Calculated properties

a 5-atom Nb cluster on bare monoclinic HfO2(-111), lowest form found, unreacted with the surface
functional: r2SCAN+rVV10
remark: this method missed its lab check; rests on an intact structure that is metastable against reacting with the surface
binding energy per atom against isolated adatoms (positive if bound): 2.06 eV
energy to detach one atom as an isolated adatom: 2.41 eV

wurtzite aluminium nitride, nearest-neighbor Sc_Al–V_Al pair, charge 0, spin 3/2, about Cs symmetry, nucleus: N with 3 Al at 1.87 to 1.89 Å, with the most spin, mean of 2 alike
functional: HSE
isotropic ¹⁴N hyperfine coupling a: 10.3 MHz
axial ¹⁴N hyperfine coupling b (A∥ = a + 2b): 11.5 MHz
quadrupole coupling eQVzz/h of ¹⁴N: 5.03 MHz
field-gradient asymmetry η: 0.03
net spin on the atom (in its Voronoi cell): 0.760 electrons
net s spin on the atom (in its PAW sphere): 0.020 electrons

cubic elemental silicon [Fd3̄m, no. 227], interstitial He at the perfect 60° dislocation, Burgers vector 1/2⟨110⟩, line along ⟨110⟩, glide plane (111), core structure: glide set, with a 5/7 ring and its core atoms paired along the line, one defect per 15.4 Å of line
functional: r²SCAN
distance from He to its nearest atom (at the core, charge 0): 2.73 Å
Löwdin charge of He (at the core, charge 0): 0.03 e
distance of its best site from the core's centre (charge 0): 1.0 Å
excess Voronoi volume of its best site in the clean core (charge 0): 6.6 %

hafnium zirconate [Pc, no. 7], nearest-neighbor Sc_Hf–Y_Zr pair, an ordered alloy, in its lowest form at each charge
functional: r²SCAN
remark: the pair may not be bound; not checked against measurements
transition level above valence band (0/-2): 0.19 eV
pressure coefficient of the transition level's height above the valence band (0/-2): -9 meV/GPa
pressure coefficient of the transition level's depth below the conduction band (0/-2): 22 meV/GPa

Co substituting for Ru at the coincidence interface of RuAl(110) with N-terminated TiN(111), one solute atom per 1.64 nm², matched at 13:21 surface cells, rotated by 11.3°, TiN strained by 1.7% and -1.2%
functional: r²SCAN
remark: this method missed its lab check; an idealized interface, with no sites tried inside the TiN; may not be fully relaxed; the host has moments that may be an artifact
Rice-Wang change in the work of separation per solute atom (negative if embrittling) (solute on the TiN fracture surface): 0.24 eV
change in the work of separation per area (solute on the TiN fracture surface): 0.02 J/m²

WCl₅ on the bare InP(110) surface, coverage 0.68 per nm², intact
functional: HSE06-D3//r2SCAN+rVV10
remark: the same calculation in r2SCAN+rVV10 missed its lab check
adsorption energy (negative if bound): -2.44 eV

one scandium atom incorporated at the silicon lattice site 2.1 Å below the ScSi (010) surface terminated by scandium, axes c < a < b, Sc relaxes off the site
functional: RPBE on rescaled rev-vdW-DF2 geometries
remark: the same calculation in rev-vdW-DF2 missed its lab check on pure metals; a host atom moved far off its site
substitution energy (Sc taken from solid Sc, Si returned to solid Si): 2.81 eV

H in place of one Al atom 4.3 Å below the Al/Rh-terminated RhAl(110) surface, H sits at the side of the vacancy, whose formation is included
functional: rev-vdW-DF2
remark: this method missed its lab check on pure metals
substitution energy (H taken from gaseous ½ H2, Al returned to solid Al): 2.84 eV

gaseous Sn(CH3O)(CH3)3
functional: ωB97X-D3(BJ)
dipole moment: 2.08 D

Nb_5 cluster on α-cristobalite SiO₂(101) (2.4 OSiMe3/nm², 2.4 OH/nm²), lowest form found, unreacted with the surface
functional: GGA-PBEsol
remark: the same calculation in r2SCAN+rVV10 missed its lab check; an atom lies within the surface; may include a change of the surface itself; rests on an intact structure that is metastable against reacting with the surface
binding energy per atom against isolated adatoms (positive if bound): 3.86 eV
energy to detach one atom as an isolated adatom: 5.24 eV

monoclinic Al₇BN₈ [Cm, no. 8], Cᵢ, an ordered alloy
functional: r2SCAN with HSE06 band edges
remark: a lower state may be missing
zero phonon line (electron capture at charge +2): 2.64 eV
relaxation energy (electron capture at charge +2): 0.95 eV
mean phonon energy (electron capture at charge +2): 132 meV
lower bound on the Huang Rhys factor (electron capture at charge +2): 7.2
classical barrier to nonradiative capture (electron capture at charge +2): 0.75 eV
emission width at 300 K (electron capture at charge +2): 0.84 eV

hexagonal boron nitride, nearest-neighbor Mg_B–O_N pair, at the measured lattice, charge +1, spin 1/2, about Cs symmetry, nucleus: N with 3 B at 1.44 to 1.45 Å, 2.43 Å from the atom with the most spin, mean of 2 alike, the higher in isotropic coupling's size of 2 such
functional: PBEsol on HSE06 geometries
isotropic ¹⁴N hyperfine coupling a: 4.55 MHz
axial ¹⁴N hyperfine coupling b (A∥ = a + 2b): 1.81 MHz
quadrupole coupling eQVzz/h of ¹⁴N: 0.16 MHz
net spin on the atom (in its Voronoi cell): 0.029 electrons

a shorted capacitor of polar (Pca21) Hf0.5Zr0.5O2 (001) between Ti-ended TiN(111) electrodes, 8 cation planes thick, ordered alloy, rock-salt TiN strained to fit the film, abrupt single-domain model, polarization counted from cubic fluorite, with Hf in place of all the outermost cations at its top interface, polarized toward the top interface
functional: HSE06 band edges on the r2SCAN+rVV10 line-up
remark: this method missed its lab check
electron barrier (interface that the polarization points away from): 1.33 eV
electron barrier (interface that the polarization points toward): 1.41 eV
hole barrier (interface that the polarization points away from): 4.46 eV
hole barrier (interface that the polarization points toward): 4.38 eV

bare Al(111), ordered monolayer of the amine C12H27N (R-NH2 → RNH2*, R = dodecyl), 3.63 molecules per nm², 1 per cell
functional: rev-vdW-DF2
remark: not checked against measurements; a thicker slab binds a little more weakly
reaction energy per molecule (from the uncoated surface and the gas, negative if favourable): -1.68 eV
reaction energy per area (from the uncoated surface and the gas, negative if favourable): -6.1 eV/nm²

hydroxyl-terminated hexagonal La₂O₃(0001) with a surface OH density of 10.0 nm⁻², reaction O-AlMe2* + H2O → O-AlMe(OH)* + CH4 (co-reactant's ligand exchange; following O-H* + AlMe3 → O-AlMe2* + CH4; the grafted Al is bonded to one O and one OH of the surface), 1.20 nm² cell
functional: transition-state theory on HSE06-D3(BJ)//r2SCAN+rVV10
remark: r2SCAN+rVV10 missed its lab check on barriers; a higher saddle may lie on the way; the barrier may be largely the molecule's release from another site
log10 of the rate of crossing the barrier in s⁻¹ (from the gas at 1 Torr, per free site, 200 °C): -0.4
log10 of the rate of crossing the barrier in s⁻¹ (from the gas at 1 Torr, per free site, 300 °C): 0.0
log10 of the rate of crossing the barrier in s⁻¹ (from the gas at 1 Torr, per free site, 400 °C): 0.3
log10 of the rate constant of crossing the barrier in s⁻¹ (from the adsorbed state, 100 °C): -2.8
log10 of the rate constant of crossing the barrier in s⁻¹ (from the adsorbed state, 200 °C): 0.5
log10 of the rate constant of crossing the barrier in s⁻¹ (from the adsorbed state, 300 °C): 2.7

polar orthorhombic (Pca21) ZrO2 with Zn on 3.12% of the cation sites and compensating vacancies on 1.56% of the O sites, (001) film at -2% biaxial strain, one quasi-random Zr31ZnO63 cell, uniform polarization reversal with oxygen crossing the cation planes, through Pbcm
functional: r2SCAN+rVV10
remark: not checked against measurements
switching barrier: 115.0 meV per formula unit
energy of the reversed state relative to the start, with the dopants left in place: 0.0 meV per formula unit
spontaneous polarization (half the charge switched along c): 63.6 μC/cm²

hydroxylated (1̄11) face of monoclinic-phase ZrO₂ bearing 4.5 bridging OH groups per square nanometer, surface Zr atom (bonded to 8 O; 1.9 Å below the adsorbate-free surface's top heavy atom) beside intact adsorbed Si(nPr)(OMe)3, coverage 0.75 per nm²
functional: PBEsol ΔSCF on r2SCAN+rVV10 geometries
remark: its lab check passed, but had no case like this; its calibration, in a metal, may not carry over; a bond of the surface opens; less sure for a transition metal in a compound
core-level Zr 3d5/2 binding energy (from the vacuum level of the adsorbate-free surface, calibrated to one measured line): 185.97 eV

O vacancy near the interface of SiO₂ on Si₀.₅Ge₀.₅(001) at the in-plane lattice constant of Si, 5.7 Å into the amorphous SiO2 from interface 1, total charge 0, reaction: Si-Si + H2 → Si-H + H-Si
functional: r2SCAN + transition-state theory with a kT/h prefactor
remark: one path at one site in one model; the reactants have a lower arrangement; not checked against measurements
log10 of the zero-point-corrected forward rate per second (at 125 °C): -7.8
log10 of the zero-point-corrected forward rate per second (at 400 °C): 0.9

zinc-blende GaP [F-43m], Mg on Ga's site next to N on P's site, charge -1, atom: Ga with 1 N at 2.00 Å and 3 P at 2.38 to 2.42 Å, 2.0 Å from the defect
functional: r2SCAN ΔSCF
remark: such values missed their lab check, which had only other elements; one k-point can split like atoms by about 0.3 eV
core-level Ga 2p binding-energy shift (relative to the perfect crystal): -0.10 eV
initial-state part of the Ga 2p shift (relative to the perfect crystal): -0.25 eV
final-state (screening) part of the Ga 2p shift (relative to the perfect crystal): 0.15 eV

sapphire (aluminum(III) oxide), nearest-neighbor Ga_Al–Hᵢ pair, net spin 0 μB at charge +1 and 1 μB at charge 0, in a metastable form at charge 0
functional: HISS
remark: one charge is never the lowest (negative U)
mass-weighted displacement ΔQ between the charge states (+1/0): 2.47 amu^½ Å
largest displacement of an atom between the charge states (+1/0): 0.48 Å

amorphous In-Zn oxide (In:Zn = 5:1), In atom (with a share of the trapped electrons; neighbours O at 2.05, 2.06 and 2.19 Å; nearest metal In at 2.82 Å; 2.88 Å from the defect) at an O vacancy holding one H (charge -1; as H on metal; the missing O was bonded to 3 In; nearest metals In at 1.7 Å, In at 2.0 Å, In at 2.3 Å, In at 2.9 Å and Zn at 3.4 Å)
functional: r2SCAN ΔSCF
remark: not checked against measurements; a learned potential made the glass; the structure isn't a minimum in HSE06; it may ionize in a larger cell; metals trap two of the electrons, and in HSE06 such forms are almost never as stable as charge +1; without the cell's charged background, about 0.2 eV higher per unit of positive charge
core-level In 3d binding-energy shift (relative to its element's mean in the defect-free film): -0.41 eV

triclinic Ge₄SeS₃ [P1̄, no. 2], In_Ge, an ordered alloy, on the 2i site with 3 S neighbours at a mean 2.44 Å
functional: HSE
distance from the In atom to its nearest neighbour, S (charge +1): 2.55 Å
displacement of the In atom from the lattice site (charge +1): 0.53 Å
distance from the In atom to its nearest neighbour, S (charge 0): 2.61 Å
displacement of the In atom from the lattice site (charge 0): 0.23 Å
distance from the In atom to its nearest neighbour, S (charge -1): 2.75 Å
displacement of the In atom from the lattice site (charge -1): 0.30 Å

MnCl2(10-14), reaction Mn* + 2 Cl* + 2 CF3COOH(g) → Mn vacancy + Mn(CF3COO)2(g) + 2 HCl(g) at a top Mn atom (originally bonded to 5 Cl), 1.58 nm² cell
functional: r2SCAN+rVV10
remark: this method missed its lab check on which materials etch
overall reaction energy per atom removed: 3.13 eV

a-InZnO (In:Zn = 2:1), Zn atom (neighbours O at 1.93, 1.95 and 2.05 Å; H at 1.72 Å; nearest metal Zn at 2.81 Å; 1.72 Å from the defect) at an O vacancy with one H 3.3 Å away (charge 0; as H on metal; the missing O was bonded to 1 In and 2 Zn; the metals nearest to the vacant site are In at 2.0 Å, In at 2.0 Å, In at 2.6 Å, In at 2.7 Å and In at 3.8 Å)
functional: LAK on r2SCAN geometries
remark: a learned potential made the glass; it may ionize in a larger cell; this form is never the stable one in HSE06
net s spin on the atom (in its PAW sphere): 0.005 electrons
net p spin on the atom (in its PAW sphere): 0.011 electrons
net d spin on the atom (in its PAW sphere): 0.005 electrons